According to r2SCAN, MgTa2Mn [P4/nmm] (remark: the magnetic order is undecided) has a net moment of 0.07 μB/atom.

According to r2SCAN+rVV10, HfPdBi2Se6 [P-3m1] has an energy of formation of -0.66 eV/atom.

At the r2SCAN level, NbTa2LaN6 [I4/mmm] shows a volume of 12.5 Å³/atom.

According to r2SCAN+U, CoSrO2F [P2_1/m] (NM calculation) has an energy of formation of -2.22 eV/atom.

At the r2SCAN level, Fe8Ca4Li2KAs8P4 [C2/m] shows an energy of formation of -0.65 eV/atom.

At the r2SCAN level, ZnBaSbTe4 [Cmce] shows an energy of formation of -0.76 eV/atom.

According to r2SCAN+rVV10, SrI2Br4 [I4/mcm] has a volume of 36.2 Å³/atom.

According to r2SCAN, Cs2SiP2 [Ibam] has a bulk modulus of 20 GPa.

At the r2SCAN+rVV10 level, Bi4AlIn3 [I-42m] shows an energy of formation of -0.02 eV/atom.

At the RPBE level, SnBi2O6 [P312] (compare: mixture) shows a band gap in RPBE of 1.12 eV.

At the r2SCAN level, IrCu3O5 [P-1] shows a computed band gap of 0.00 eV.

At the HSEsol level, AlLiGeSe4 [I-4] shows a net moment of 0.00 μB/atom.

At the r2SCAN level, Fe2Ca3B4C4P2 [Ccce] shows a volume of 12.5 Å³/atom.

At the r2SCAN level, Li4C3 [C2/m] shows an energy of formation of -0.10 eV/atom.

At the r2SCAN level, GaMnB [Cmcm] shows a net moment of 0.00 μB/atom.

At the r2SCAN level, V3MoAl2C2 [P63/mmc] shows a computed band gap of 0.00 eV.

At the r2SCAN+rVV10 level, ZnCoTiSb2 [I4/mmm] shows a density of 6.97 g/cm³, an energy above competing phases of 260 meV/atom, a cohesive energy of 3.60 eV/atom and a states at Fermi level of 0.39 per eV per atom.

According to r2SCAN, SnGe2Si [I-42d] has a computed least direct gap of 0.78 eV.

At the r2SCAN level, Th2SbN [P4/nmm] shows a bulk modulus of 96 GPa.

At the r2SCAN level, Mn2BaPN [I4mm] shows a density of 5.44 g/cm³ and a cohesive energy of 4.13 eV/atom.

At the r2SCAN, by a search for non-collinear orders level, ReMn3N4 [P-43m] shows a net moment with spins free to turn of 0.00 μB per formula unit.

At the r2SCAN+rVV10 level, Zn5N3 [R-3m] shows a volume of 13.0 Å³/atom.

At the r2SCAN level, V2Ti2NiN3 [Pmmn] shows a largest atomic moment of 0.77 μB, a magnetisation of 0.02 T and a size of the spin polarisation at Fermi level of 4 %.

At the r2SCAN+rVV10 level, WSe5 [P-3] shows a volume of 24.4 Å³/atom.